| Formula | Symmetry | Functional | Result |
|---|---|---|---|
| Ni4Sc3Ge2Si2 | Immm | r2SCAN meta-GGA | absolute value of the nuclear quadrupole coupling constant of germanium 28.1 MHz; maximum germanium nuclear quadrupole resonance (NQR) frequency 4.50 MHz; EFG tensor eigenvalue Vzz for Si 2.97 ×10²¹ V/m²; η of the EFG at Si 0.48 |
| CuLa2CsSe4 | Cmcm | r2SCAN+rVV10 | absolute value of the nuclear quadrupole coupling constant of lanthanum 6.36 MHz; maximum lanthanum nuclear quadrupole resonance (NQR) frequency 1.36 MHz; EFG tensor eigenvalue Vzz for Cu -2.09 ×10²¹ V/m²; η of the EFG at Cu 0.47; absolute value of the nuclear quadrupole coupling constant of copper 11.1 MHz; maximum copper nuclear quadrupole resonance (NQR) frequency 5.77 MHz |
| AlMg3Sr2 | R-3m | r2SCAN meta-GGA | absolute value of the nuclear quadrupole coupling constant of magnesium 1.01 MHz; maximum magnesium nuclear quadrupole resonance (NQR) frequency 0.298 MHz; EFG tensor eigenvalue Vzz for Al 1.13 ×10²¹ V/m²; η of the EFG at Al 0.00; absolute value of the nuclear quadrupole coupling constant of aluminum 4.02 MHz; maximum aluminum nuclear quadrupole resonance (NQR) frequency 1.21 MHz |
| VLaON | P4/nmm | r2SCAN meta-GGA | absolute value of the nuclear quadrupole coupling constant of vanadium 12.5 MHz; maximum vanadium nuclear quadrupole resonance (NQR) frequency 2.68 MHz; EFG tensor eigenvalue Vzz for O 1.49 ×10²¹ V/m²; η of the EFG at O 0.00; absolute value of the nuclear quadrupole coupling constant of oxygen 0.923 MHz; maximum oxygen nuclear quadrupole resonance (NQR) frequency 0.277 MHz |
| Cr2K2AsSe6 | C2/m | r2SCAN+rVV10 | absolute value of the nuclear quadrupole coupling constant of chromium 3.00 MHz; maximum chromium nuclear quadrupole resonance (NQR) frequency 1.50 MHz; EFG tensor eigenvalue Vzz for As -1.43 ×10²¹ V/m²; η of the EFG at As 0.34; absolute value of the nuclear quadrupole coupling constant of arsenic 10.7 MHz; maximum arsenic nuclear quadrupole resonance (NQR) frequency 5.47 MHz |
| AgTaZr2 | Pmmm | r2SCAN meta-GGA | absolute value of the nuclear quadrupole coupling constant of tantalum 1925 MHz; maximum tantalum nuclear quadrupole resonance (NQR) frequency 388 MHz; EFG tensor eigenvalue Vzz for Ag -7.37 ×10²¹ V/m²; η of the EFG at Ag 0.49 |
| RbBa2BiO | P4/mmm | r2SCAN+rVV10 | absolute value of the nuclear quadrupole coupling constant of barium 108 MHz; maximum barium nuclear quadrupole resonance (NQR) frequency 54.6 MHz; EFG tensor eigenvalue Vzz for Bi 20.0 ×10²¹ V/m²; η of the EFG at Bi 0.00; absolute value of the nuclear quadrupole coupling constant of bismuth 204 MHz; maximum bismuth nuclear quadrupole resonance (NQR) frequency 34.0 MHz |
| ScTl3Sb2Te6 | C2/m | r2SCAN+rVV10 | absolute value of the nuclear quadrupole coupling constant of antimony 25.7 MHz; maximum antimony nuclear quadrupole resonance (NQR) frequency 7.71 MHz |
| MgBaO2 | P4/nmm | r2SCAN meta-GGA | absolute value of the nuclear quadrupole coupling constant of magnesium 4.55 MHz; maximum magnesium nuclear quadrupole resonance (NQR) frequency 1.37 MHz |
| InNiMg4 | C2/c | r2SCAN meta-GGA | absolute value of the nuclear quadrupole coupling constant of indium 75.7 MHz; maximum indium nuclear quadrupole resonance (NQR) frequency 12.2 MHz |
| SrTl2LiI5 | Cmc2_1 | r2SCAN+rVV10 | absolute value of the nuclear quadrupole coupling constant of strontium 8.59 MHz; maximum strontium nuclear quadrupole resonance (NQR) frequency 1.34 MHz |
| AcHIBr | R3m | r2SCAN+rVV10 | absolute value of the nuclear quadrupole coupling constant of bromine 7.86 MHz; maximum bromine nuclear quadrupole resonance (NQR) frequency 3.93 MHz |